DFT (LDA) gives nickel at the symmetric [-111] tilt boundary Σ7 (321) of fcc rhodium (substituting for Rh, 1.23 solute atoms per nm²) (remark: the functionals differ on the solute's moment) a nickel solute magnetic moment of 0.00 Bohr magnetons.